First-principles data

| Compound | Symmetry | Case | Method | Result |
|---|---|---|---|---|
| 1T-hafnium(IV) selenide | P-3m1 | ε = +4.5% along [1-100], all other strain components zero | LDA | energy relative to the unstrained cell 18.18 meV/atom; uniaxial stress, positive in tension 5.441 GPa |
| LiAlSiGeO6 | P2 | biaxially strained by -0.5% in the (010) plane | PBE0 | calculated band gap 7.05 eV |
| Sr-Ti-Ir-Al compound SrTiIrAl | F-43m | - | GGA-PBEsol | calculated band gap 0.28 eV |
| barium chromium oxide (BaCr2O5) | Pmmn | - | PBEsol+U | largest spin moment on one atom 2.016 μB |